Simulation summary

crystal	symmetry	system	method	remark	result
ZnCdS2	P3m1	+1.2% equibiaxial strain in (10-10)	r²SCAN	-	reciprocal of the direction-averaged inverse hole effective mass 0.576 m0; ΔE vs. the undeformed cell 2.027 meV atom⁻¹; half-trace of the in-plane stress tensor (compression negative) 1.310 GPa
GeSi2	P-3m1	-2% equibiaxial strain in (0001)	GFN1-xTB (tight binding)	doubtful: the gap is so narrow that the bands may be inverted	reciprocal of the direction-averaged inverse hole effective mass 0.240 m0